rhombohedral VZn3Ga3 (space group R-3m) by RPA on RPBE's orbitals, for r2SCAN's lowest face -> surface energy by the RPA 1.16 J/m²